Formula; Space group; System; Theory; Remark; log10 of the equilibrium concentration of dissolved N in atoms per host atom at 100 °C
trinickel aluminide; Pm-3m; nitrogen in an interstitial position (N_i), P_N2 = 1 bar, solid solution only, compounds not considered; DFT-r2SCAN; "not checked against measurements; run without spin, though r2SCAN would give the crystal moments; beyond the dilute limit, so only a formal value"; -1.8